Relaxed structures from a DFT study of interstitial Li at the As core of the 90° Shockley partial in GaAs (F-43m)

They can include metastable forms and reference structures, such as a clean host or a free molecule. Learned potentials proposed many of the starting structures, and made any amorphous part.

The defect in the dipole's cell (As288Ga288Li, charge -3), relaxed in r2SCAN:
577
Lattice="19.6274 -19.6999 0.0151 21.968 19.6999 -0.0305 0 0 16.0337" pbc="T T T"
As 20.426 -16.831 0.022
Ga 22.712 -15.996 0.02
As 15.651 -13.568 0.018
As 22.614 -13.539 0.014
Ga 17.973 -12.732 0.018
Ga 24.894 -12.674 0.005
As 10.967 -10.279 0.023
As 17.951 -10.267 0.014
As 24.866 -10.234 0.003
Ga 20.271 -9.443 0.011
As 20.308 -6.984 0.011
As 27.179 -6.992 -0.002
Ga 22.625 -6.153 0.006
Ga 29.48 -6.202 0.007
Ga 8.595 -6.119 0.021
Ga 15.69 -6.15 0.005
As 29.529 -3.774 0.007
As 36.236 -3.771 0.04
As 8.506 -3.66 0.024
As 15.819 -3.691 0.001
As 22.737 -3.698 0.008
Ga 3.821 -2.865 0.022
Ga 18.178 -2.874 0.006
Ga 25.055 -2.862 0
As 38.297 -0.456 0.016
As 18.511 -0.428 0.005
As 25.314 -0.411 0.002
Ga 1.141 0.412 0.036
Ga 20.832 0.418 -0.007
As 35.418 2.767 0.006
As 21.124 2.867 0.002
As 28.091 2.85 0.005
As 14.35 3.008 -0.005
Ga 30.507 3.606 0.041
Ga 23.459 3.7 0.004
Ga 37.738 3.666 -0.015
Ga 16.633 3.757 0.002
As 30.562 6.099 0.022
As 16.704 6.19 0.003
As 23.573 6.159 0.001
Ga 32.908 6.917 0.01
Ga 18.999 6.996 -0.002
Ga 25.905 6.975 0.006
As 19.021 9.441 -0.001
As 25.941 9.438 0
Ga 14.428 10.234 0.013
Ga 21.319 10.265 -0.005
Ga 28.269 10.259 0.008
As 14.403 12.665 0.036
As 21.286 12.716 -0.008
As 28.246 12.725 -0.004
Ga 16.685 13.5 0.01
Ga 23.586 13.543 -0.009
As 23.489 15.996 -0.014
Ga 18.864 16.786 -0.001
Ga 31.822 -2.997 0.065
As 3.479 -0.412 0.089
Ga 35.957 0.214 0.053
Ga 7.916 0.405 0.063
As 32.097 -0.623 0.188
Ga 13.876 0.627 0.277
Ga 11.636 0.62 1.311
Ga 12.172 -6.057 1.947
As 12.235 -3.572 1.858
As 10.96 2.942 1.901
Ga 8.7 7.033 1.948
As 16.969 -16.838 2.027
Ga 19.267 -15.996 2.025
As 19.158 -13.54 2.02
As 26.043 -13.494 1.993
Ga 14.448 -12.771 2.026
Ga 21.462 -12.717 2.016
As 14.454 -10.28 2.014
As 21.428 -10.261 2.013
As 28.307 -10.237 1.988
Ga 30.619 -9.471 1.997
Ga 9.81 -9.402 2.03
Ga 16.786 -9.445 2.021
Ga 23.73 -9.428 2.011
As 16.827 -6.974 2.025
As 23.757 -6.978 2.01
As 30.614 -7.049 1.996
As 9.825 -6.905 2.019
Ga 19.164 -6.158 2.019
Ga 26.064 -6.163 2.002
As 5.035 -3.667 2.034
As 19.286 -3.698 2.026
As 26.149 -3.713 2.001
Ga 21.623 -2.862 2.015
Ga 28.455 -2.905 1.997
Ga 14.675 -2.812 1.985
Ga 35.133 -2.841 2.035
As 28.675 -0.453 1.974
As 34.69 -0.458 2.022
As 21.893 -0.41 2.026
Ga 17.483 0.409 2.037
Ga 24.226 0.431 2.008
Ga 39.352 0.412 2.017
As 31.687 2.712 2.046
As 4.236 2.876 2.009
As 17.703 2.867 2.006
As 24.595 2.875 2.014
Ga 34.148 3.515 2.022
Ga 20.007 3.697 2.01
Ga 26.972 3.68 2.024
Ga 6.487 3.764 1.968
Ga 13.202 3.833 1.972
As 34.086 6.038 2.002
As 27.065 6.15 2.014
As 20.12 6.153 2.003
As 13.262 6.251 2
Ga 29.421 6.939 2.036
Ga 15.568 6.997 2.006
Ga 22.43 6.986 2.005
As 15.579 9.429 2.011
As 22.47 9.443 2.002
As 29.452 9.43 2.013
Ga 17.871 10.247 2.006
Ga 24.784 10.274 2.003
As 17.841 12.686 2.007
As 24.764 12.734 2
Ga 20.125 13.522 2.001
Ga 27.081 13.572 2.004
As 20.034 15.968 1.999
Ga 22.305 16.811 1.994
As 22.031 19.27 2.007
Ga 32.896 -6.211 2.063
As 32.885 -3.785 2.111
Ga 7.352 -2.788 2.071
As 15.195 -0.4 2.065
Ga 4.669 0.429 2.078
As 7.05 -0.332 2.211
Ga 31.036 0.269 2.174
As 11.745 -0.359 3.636
Ga 11.187 -2.75 3.918
Ga 35.955 0.359 3.873
Ga 9.85 3.818 3.931
As 9.842 6.249 3.945
As 20.434 -16.825 4.032
Ga 22.723 -15.992 4.031
As 15.677 -13.545 4.024
As 22.613 -13.54 4.022
Ga 17.992 -12.719 4.024
Ga 24.903 -12.711 4.013
As 10.972 -10.275 4.027
As 17.965 -10.259 4.02
As 24.862 -10.265 4.012
Ga 27.159 -9.457 3.998
Ga 13.294 -9.401 4.009
Ga 20.282 -9.439 4.018
As 20.32 -6.982 4.018
As 27.159 -7.027 4.004
As 13.315 -6.908 3.988
Ga 29.47 -6.296 3.997
Ga 15.67 -6.115 4.027
Ga 22.634 -6.149 4.014
Ga 8.672 -6.005 4.03
As 29.469 -3.889 3.983
As 36.259 -3.755 4.01
As 22.749 -3.696 4.014
As 15.764 -3.647 4.038
As 8.702 -3.495 4.037
Ga 3.799 -2.874 4.029
Ga 18.144 -2.853 4.029
Ga 25.068 -2.87 4.008
As 3.479 -0.417 4.035
As 25.314 -0.418 4.014
As 38.285 -0.433 4.02
Ga 1.165 0.422 4.025
Ga 27.634 0.379 3.971
As 28.133 2.817 4.025
As 35.446 2.812 4.011
As 14.271 2.876 3.96
As 21.128 2.872 4.017
As 7.568 3.008 3.999
Ga 16.568 3.685 4.003
Ga 23.461 3.708 4.015
Ga 37.741 3.693 3.996
As 16.674 6.139 4.005
As 30.589 6.064 4.045
As 23.581 6.17 4.009
Ga 32.929 6.923 4.005
Ga 12.133 7.039 4.002
Ga 18.975 6.963 4.006
Ga 25.913 6.997 4.009
As 19.011 9.412 4.004
As 12.128 9.464 4.004
As 25.963 9.466 4.006
Ga 14.437 10.23 4.014
Ga 21.308 10.25 4.006
Ga 28.296 10.305 4.007
As 14.423 12.656 4.026
As 21.281 12.702 4.004
As 28.306 12.789 4.002
Ga 16.697 13.508 4.008
Ga 23.578 13.534 4.003
As 23.477 15.986 4.001
Ga 18.885 16.809 4.003
Ga 31.705 -3.021 4.121
As 18.477 -0.408 4.095
Ga 14.041 0.4 4.052
Ga 20.815 0.422 4.055
Ga 30.583 3.553 4.068
Ga 8.078 0.621 4.298
As 31.219 -0.623 4.561
Ga 10.312 0.612 5.335
As 28.931 -0.588 5.794
As 34.912 -0.459 5.893
As 10.934 2.938 5.912
As 16.968 -16.828 6.04
Ga 19.268 -15.996 6.04
As 19.16 -13.537 6.033
As 26.04 -13.492 6.032
Ga 14.496 -12.714 6.025
Ga 21.464 -12.717 6.029
As 21.43 -10.26 6.025
As 14.477 -10.241 6.012
As 28.308 -10.241 6.003
Ga 30.611 -9.453 6.025
Ga 9.812 -9.402 6.03
Ga 16.806 -9.428 6.023
Ga 23.732 -9.429 6.015
As 16.846 -6.967 6.017
As 23.759 -6.98 6.018
As 30.609 -7.028 6.025
As 9.824 -6.907 6.032
Ga 32.913 -6.261 6.047
Ga 19.18 -6.153 6.021
Ga 26.069 -6.176 6.012
Ga 12.169 -6.058 6.012
As 5.011 -3.695 6.025
As 19.305 -3.698 6.018
As 26.148 -3.732 6.013
As 12.221 -3.568 6.011
Ga 28.458 -2.98 5.977
Ga 21.643 -2.863 6.022
Ga 35.111 -2.922 5.995
Ga 7.313 -2.809 6.023
As 21.953 -0.415 6.035
Ga 24.275 0.433 6.029
Ga 39.363 0.422 6.013
As 4.229 2.883 6.027
As 17.675 2.865 6.017
As 24.606 2.882 6.015
Ga 13.223 3.73 5.974
Ga 19.993 3.69 6.014
Ga 26.975 3.693 6
Ga 34.249 3.664 6.018
Ga 6.491 3.767 6.028
As 20.111 6.148 6.012
As 34.148 6.137 6.01
As 13.249 6.179 5.993
As 27.067 6.16 6.011
Ga 8.704 7.022 5.967
Ga 15.55 6.97 6.006
Ga 22.423 6.98 6.01
Ga 29.42 6.96 6.019
As 15.574 9.407 6.011
As 22.465 9.436 6.01
As 29.451 9.444 6.011
Ga 17.869 10.231 6.006
Ga 24.779 10.263 6.008
As 17.847 12.672 6
As 24.755 12.72 6.006
Ga 20.128 13.525 6.009
Ga 27.069 13.551 6
As 20.04 15.976 6.006
Ga 22.314 16.823 6.01
As 22.067 19.287 6.022
As 32.887 -3.838 6.075
Ga 14.628 -2.782 6.065
As 6.767 -0.397 6.104
Ga 4.491 0.421 6.073
Ga 17.292 0.421 6.087
As 31.917 2.793 6.084
As 14.903 -0.329 6.208
Ga 32.635 0.394 6.266
As 10.204 -0.383 7.641
Ga 10.814 -2.773 7.919
Ga 27.894 0.409 7.919
Ga 35.938 0.356 7.92
Ga 9.865 3.787 7.933
Ga 22.718 -15.99 8.044
As 15.67 -13.542 8.036
As 22.62 -13.531 8.035
Ga 17.988 -12.716 8.038
Ga 24.901 -12.665 8.024
As 10.975 -10.261 8.039
As 17.963 -10.253 8.033
As 24.877 -10.222 8.022
Ga 13.305 -9.424 8.02
Ga 20.282 -9.432 8.03
Ga 27.182 -9.414 8.007
As 20.321 -6.973 8.03
As 27.207 -6.97 8.017
As 13.348 -6.947 7.996
Ga 29.516 -6.173 8.03
Ga 8.595 -6.117 8.038
Ga 15.695 -6.142 8.024
Ga 22.642 -6.144 8.026
As 36.25 -3.789 7.989
As 8.507 -3.658 8.042
As 15.821 -3.685 8.02
As 22.766 -3.687 8.026
As 29.575 -3.726 8.019
Ga 3.826 -2.864 8.046
Ga 18.18 -2.869 8.026
Ga 25.094 -2.851 8.017
As 18.51 -0.423 8.026
As 25.48 -0.411 7.964
As 38.259 -0.439 8.001
Ga 20.831 0.421 8.018
As 35.437 2.806 8.022
As 7.625 2.888 8.008
As 21.124 2.872 8.018
As 28.177 2.859 7.976
As 14.347 3.009 8.012
Ga 30.597 3.609 8.039
Ga 23.458 3.707 8.012
Ga 37.742 3.692 8.02
Ga 16.628 3.76 8.019
As 30.593 6.103 8.014
As 9.834 6.221 7.967
As 16.701 6.193 8.017
As 23.571 6.164 8.015
Ga 32.934 6.942 8.013
Ga 12.131 7.006 7.995
Ga 18.996 6.997 8.016
Ga 25.904 6.98 8.012
As 12.127 9.436 8.006
As 19.021 9.44 8.016
As 25.942 9.441 8.013
Ga 14.435 10.208 8.016
Ga 21.319 10.265 8.014
Ga 28.269 10.263 8.015
As 14.419 12.633 8.031
As 21.29 12.715 8.014
As 28.247 12.728 8.01
Ga 16.698 13.476 7.997
Ga 23.589 13.543 8.013
As 23.495 15.996 8.013
Ga 18.868 16.798 8.002
As 20.433 -16.824 8.05
Ga 31.904 -3.009 8.139
As 3.495 -0.411 8.123
Ga 1.166 0.421 8.083
Ga 7.918 0.405 8.084
Ga 13.872 0.627 8.296
As 32.446 -0.62 8.521
Ga 11.634 0.62 9.331
As 34.725 -0.61 9.79
As 12.235 -3.57 9.876
As 10.959 2.941 9.919
As 16.967 -16.833 10.049
As 19.158 -13.537 10.042
As 26.042 -13.491 10.013
Ga 14.45 -12.764 10.039
Ga 21.464 -12.712 10.037
As 14.456 -10.274 10.032
As 21.435 -10.255 10.032
As 28.302 -10.235 10.01
Ga 30.607 -9.466 10.024
Ga 9.812 -9.397 10.046
Ga 16.788 -9.441 10.038
Ga 23.739 -9.418 10.03
As 16.832 -6.97 10.042
As 23.775 -6.967 10.028
As 30.602 -7.041 10.033
As 9.826 -6.902 10.037
Ga 19.169 -6.153 10.035
Ga 12.173 -6.055 9.967
Ga 26.084 -6.145 10.022
As 19.298 -3.693 10.04
As 26.189 -3.694 10.02
Ga 35.117 -3.025 10.001
Ga 21.639 -2.856 10.026
Ga 28.508 -2.894 10.035
Ga 14.675 -2.81 10.003
As 21.948 -0.408 10.016
As 28.807 -0.447 9.991
Ga 24.311 0.424 9.974
Ga 39.294 0.411 10.025
As 4.24 2.877 10.031
As 17.701 2.872 10.023
As 24.615 2.875 10.003
Ga 34.117 3.528 10.017
Ga 20.006 3.702 10.025
Ga 26.99 3.674 9.999
Ga 6.489 3.767 9.988
Ga 13.201 3.832 9.99
As 34.089 6.048 10.011
As 27.073 6.146 10.006
As 13.262 6.249 10.018
As 20.118 6.158 10.022
Ga 8.698 7.034 9.969
Ga 15.569 6.994 10.023
Ga 22.429 6.987 10.021
Ga 29.424 6.952 10.021
As 15.579 9.424 10.027
As 22.47 9.444 10.02
As 29.453 9.439 10.016
Ga 17.869 10.248 10.02
Ga 24.785 10.271 10.019
As 17.835 12.688 10.018
As 24.765 12.731 10.02
Ga 20.119 13.524 10.015
Ga 27.082 13.569 10.022
As 20.021 15.972 10.009
Ga 22.295 16.815 10.01
As 21.989 19.272 10.021
Ga 19.267 -15.993 10.052
Ga 32.913 -6.318 10.071
As 32.89 -3.921 10.138
As 5.037 -3.67 10.056
Ga 7.353 -2.789 10.091
As 15.193 -0.399 10.082
Ga 4.678 0.43 10.107
Ga 17.48 0.414 10.054
As 31.674 2.765 10.078
As 7.056 -0.333 10.234
Ga 31.112 0.331 10.303
As 11.746 -0.359 11.656
Ga 11.187 -2.75 11.937
Ga 9.851 3.816 11.949
As 15.649 -13.577 12.04
As 22.617 -13.534 12.04
Ga 17.971 -12.738 12.043
Ga 24.908 -12.698 12.032
As 10.971 -10.276 12.044
As 17.956 -10.273 12.037
As 24.874 -10.248 12.031
Ga 13.291 -9.405 12.028
Ga 20.276 -9.445 12.035
Ga 27.172 -9.424 12.02
As 20.32 -6.986 12.033
As 27.19 -6.984 12.028
As 13.315 -6.91 12.006
Ga 29.496 -6.194 12.037
Ga 15.669 -6.117 12.044
Ga 22.636 -6.146 12.029
Ga 8.673 -6.007 12.049
As 29.553 -3.761 12.043
As 36.238 -3.768 12.044
As 22.762 -3.692 12.025
Ga 3.792 -2.876 12.046
Ga 18.147 -2.853 12.039
Ga 25.085 -2.859 12.023
As 3.461 -0.419 12.048
As 25.356 -0.408 12.002
As 38.121 -0.447 11.965
Ga 35.697 0.3 12.017
Ga 1.139 0.416 12.036
Ga 20.837 0.419 12.044
Ga 27.684 0.42 11.981
As 35.37 2.771 12.01
As 14.273 2.876 11.977
As 21.137 2.871 12.022
As 28.109 2.859 12.027
As 7.571 3.006 12.016
Ga 16.57 3.689 12.021
Ga 23.473 3.701 12.015
Ga 37.696 3.654 12.01
As 16.674 6.144 12.027
As 30.565 6.118 12.047
As 9.841 6.246 11.962
As 23.586 6.164 12.018
Ga 32.917 6.922 12.014
Ga 12.131 7.036 12.019
Ga 18.974 6.97 12.025
Ga 25.92 6.986 12.015
As 19.005 9.421 12.025
As 12.126 9.459 12.021
As 25.965 9.457 12.017
Ga 14.441 10.208 12.04
Ga 21.305 10.252 12.023
Ga 28.297 10.299 12.02
As 21.273 12.704 12.021
As 28.307 12.784 12.018
Ga 16.687 13.497 12.025
Ga 23.573 13.532 12.019
As 23.468 15.985 12.016
Ga 18.855 16.807 12.007
As 20.438 -16.826 12.05
Ga 22.726 -15.988 12.05
As 15.766 -3.648 12.053
As 8.703 -3.497 12.056
Ga 31.828 -2.904 12.107
As 18.492 -0.408 12.098
Ga 14.042 0.401 12.069
Ga 30.519 3.637 12.063
As 14.424 12.624 12.061
As 32.27 -0.536 12.195
Ga 8.083 0.62 12.318
Ga 10.315 0.613 13.355
As 10.937 2.938 13.93
As 16.947 -16.852 14.037
Ga 19.254 -16.01 14.049
As 19.148 -13.55 14.048
As 26.039 -13.492 14.048
Ga 14.452 -12.769 14.042
Ga 21.456 -12.722 14.045
As 14.454 -10.281 14.029
As 21.426 -10.264 14.041
As 28.305 -10.242 14.019
Ga 16.787 -9.452 14.038
Ga 9.81 -9.407 14.049
Ga 23.729 -9.425 14.031
Ga 30.605 -9.45 14.036
As 16.836 -6.985 14.032
As 23.759 -6.975 14.034
As 30.603 -7.027 14.042
Ga 19.17 -6.164 14.034
Ga 26.066 -6.153 14.03
Ga 12.168 -6.06 14.03
As 5.009 -3.7 14.039
As 19.299 -3.706 14.029
As 26.158 -3.706 14.035
As 12.223 -3.57 14.027
Ga 21.637 -2.869 14.028
Ga 28.467 -2.898 14.036
Ga 7.311 -2.811 14.038
As 28.687 -0.453 14.005
As 21.946 -0.421 14.033
Ga 24.264 0.432 14.014
Ga 39.261 0.387 13.985
As 4.232 2.881 14.041
As 17.681 2.865 14.031
As 24.594 2.879 14.028
Ga 34.125 3.575 14.016
Ga 13.226 3.73 13.991
Ga 20.001 3.687 14.025
Ga 26.955 3.696 14.031
Ga 6.492 3.767 14.044
As 20.115 6.146 14.027
As 34.082 6.069 14.028
As 13.251 6.178 14.008
As 27.061 6.162 14.03
Ga 8.703 7.022 13.982
Ga 15.551 6.973 14.032
Ga 22.43 6.974 14.024
Ga 29.409 6.968 14.049
As 15.572 9.411 14.046
As 22.466 9.432 14.024
As 29.446 9.448 14.033
Ga 17.863 10.243 14.03
Ga 24.781 10.256 14.022
As 17.83 12.687 14.033
As 24.754 12.715 14.02
Ga 20.114 13.529 14.023
Ga 27.068 13.546 14.016
As 20.018 15.979 14.016
Ga 22.294 16.822 14.019
As 22.002 19.282 14.01
As 9.824 -6.911 14.05
Ga 32.904 -6.255 14.069
As 32.893 -3.852 14.087
Ga 35.129 -2.93 14.068
Ga 14.631 -2.782 14.08
As 34.785 -0.54 14.072
As 6.763 -0.399 14.117
Ga 4.486 0.417 14.081
Ga 17.303 0.42 14.096
As 31.647 2.717 14.077
As 14.911 -0.33 14.222
Ga 31.048 0.153 14.152
Li 33.464 1.175 15.367
As 10.204 -0.384 15.658
Ga 10.814 -2.774 15.935
Ga 9.866 3.787 15.948
Ga 13.297 -9.438 16.036
Ga 27.168 -9.429 16.022
As 13.344 -6.958 16.012
Ga 27.64 0.415 16.003
As 7.626 2.887 16.023
As 9.836 6.222 15.981
Ga 12.133 7.006 16.008
As 12.129 9.435 16.013
